With PBEsol, we obtain for TiSiC₂ in P3m1 (at 12 GPa) an electron effective mass of 0.87 m_e.